DFT results

The (100) surface plane of Ta<sub>4</sub>W (space group No. 87) (10.9 Å film) was studied in EAM (force field), where its surface energy σ equals 2.45 J/m2.
Within HSE06 hybrid DFT, the (001) surface plane of SrRh<sub>2</sub>As<sub>2</sub> (space group No. 14) (4.2 Å film) (remark: doubtful: it includes the strain energy of another functional's geometry) is found to have a surface energy σ of 0.96 J/m2.
Within r2SCAN meta-GGA, the (010) surface plane of RbKPt<sub>2</sub>O<sub>4</sub> (space group No. 38) (4.7 Å film) is found to have a surface energy σ of 0.18 J/m2.
The (001) surface plane of La<sub>2</sub>PdAl<sub>2</sub> (space group No. 12) (9.2 Å film) was studied in r²SCAN+SOC (remark: doubtful: it includes the strain energy of another functional's geometry), where its surface energy σ equals 1.00 J/m2.
The (100) surface plane of Ba<sub>2</sub>Sr<sub>3</sub>Pd (space group No. 71) (8.8 Å film) was studied in r²SCAN+SOC (remark: doubtful: it includes the strain energy of another functional's geometry), where its surface energy σ equals 0.46 J/m2.
The (10-10) surface plane of LuCuIn (space group No. 189) (12.6 Å film) was studied in r2SCAN meta-GGA, where its surface energy σ equals 1.54 J/m2.
Within PET-OMat-S (machine-learned potential), the (100) surface plane of MnFe<sub>3</sub> (space group No. 139) (3.4 Å film) is found to have a surface energy σ of 2.43 J/m2.
The (100) surface plane of Ru<sub>3</sub>Rh (space group No. 44) (5.4 Å film) was studied in MACE-MPA-0 (machine-learned potential), where its surface energy σ equals 2.95 J/m2.
The (010) surface of SrHOBr (space group C2/m) (8.5 Å film) was studied in DFT (PBEsol), where its surface energy σ equals 0.41 J/m2.
Within HSE06 hybrid DFT, the (010) surface plane of KRuPb<sub>2</sub>O<sub>6</sub> (space group No. 14) (12.5 Å film) (remark: doubtful: it includes the strain energy of another functional's geometry) is found to have a surface energy σ of 0.16 J/m2.
The (10-11) surface plane of TiAu<sub>3</sub>Zn<sub>3</sub> (space group No. 148) (11.0 Å film) was studied in MACE-MPA-0 (machine-learned potential), where its surface energy σ equals 0.68 J/m2.
Within SevenNet-l3i5 (machine-learned potential), the (010) surface plane of Al<sub>4</sub>GaP<sub>3</sub>As<sub>2</sub> (space group No. 8) (3.9 Å film) is found to have a surface energy σ of 0.65 J/m2.
The (100) surface of Mg2LaZn2 (space group I4/mmm) (8.6 Å film) was studied in HSE12 (remark: doubtful: it includes the strain energy of another functional's geometry), where its surface energy σ equals 0.95 J/m2.
Within PET-MAD-S 1.6 (machine-learned potential), the (110) surface of Zr2ZnIn (space group P4/mmm) (4.3 Å film) is found to have a surface energy σ of 1.62 J/m2.
The (11-20) surface of Ga3AlAs3Sb (space group R3m) (10.2 Å film) was studied in SevenNet-0 (machine-learned potential), where its surface energy σ equals 0.48 J/m2.
Within r²SCAN+D3(BJ)-ATM, the (010) surface plane of Hf<sub>6</sub>C<sub>5</sub>O (space group No. 12) (9.8 Å film) is found to have a surface energy σ of 4.62 J/m2.
The (110) surface of NbV5W4 (space group P4/mmm) (8.6 Å film) was studied in HISS (remark: doubtful: it includes the strain energy of another functional's geometry), where its surface energy σ equals 3.18 J/m2.
Within SevenNet-0 (machine-learned potential), the (100) surface plane of Y<sub>5</sub>AsSb<sub>4</sub> (space group No. 139) (6.4 Å film) is found to have a surface energy σ of 0.99 J/m2.
The (110) surface plane of Li<sub>2</sub>O (space group No. 136) (9.1 Å film) was studied in rigid-ion Morse (force field), where its surface energy σ equals 0.62 J/m2.
Within vdW-DF-cx, the (110) surface of Ru2PtCuAl2 (space group P4/mmm) (4.3 Å film) (remark: doubtful: it includes the strain energy of another functional's geometry) is found to have a surface energy σ of 2.21 J/m2.
The (0001) surface plane of InSn<sub>3</sub> (space group No. 194) (8.2 Å film) was studied in WC, where its surface energy σ equals 0.51 J/m2.
The (001) surface plane of Pd<sub>8</sub>Al (space group No. 139) (7.7 Å film) was studied in r2SCAN meta-GGA, where its surface energy σ equals 1.75 J/m2.
Within MACE-MPA-0+D3(BJ) (machine-learned potential), the (10-10) surface of Ca3N2 (space group R-3c) (3.5 Å film) is found to have a surface energy σ of 0.89 J/m2.
The (100) surface plane of Rh<sub>2</sub>CoSe<sub>6</sub> (space group No. 12) (9.1 Å film) was studied in HSE06 hybrid DFT (remark: doubtful: it includes the strain energy of another functional's geometry), where its surface energy σ equals 0.75 J/m2.
Within r2SCAN meta-GGA, the (11-20) surface plane of LaHg<sub>2</sub> (space group No. 191) (5.0 Å film) is found to have a surface energy σ of 0.84 J/m2.
The (11-20) surface plane of Ba<sub>2</sub>PI (space group No. 166) (11.7 Å film) was studied in DFT (PBEsol), where its surface energy σ equals 0.56 J/m2.
Within PET-OMAD-S (machine-learned potential), the (11-20) surface of Sc4GaAlN2 (space group P-6m2) (4.8 Å film) is found to have a surface energy σ of 1.67 J/m2.
Within MACE-MPA-0+D3(BJ) (machine-learned potential), the (11-20) surface plane of KHBr<sub>2</sub> (space group No. 194) (7.7 Å film) is found to have a surface energy σ of 0.21 J/m2.
The (001) surface plane of NiAu<sub>2</sub> (space group No. 12) (20.1 Å film) was studied in EAM (force field), where its surface energy σ equals 1.13 J/m2.
The (100) surface plane of Zr<sub>5</sub>TiC<sub>6</sub> (space group No. 12) (13.8 Å film) was studied in HSE06 hybrid DFT (remark: doubtful: it includes the strain energy of another functional's geometry), where its surface energy σ equals 1.63 J/m2.
Within r2SCAN meta-GGA, the (100) surface plane of Ba<sub>2</sub>CaB<sub>2</sub>S<sub>6</sub> (space group No. 12) (14.9 Å film) is found to have a surface energy σ of 0.53 J/m2.
Within BLYP, the (010) surface plane of Co<sub>3</sub>Si (space group No. 63) (11.0 Å film) (remark: doubtful: it includes the strain energy of another functional's geometry) is found to have a surface energy σ of 1.90 J/m2.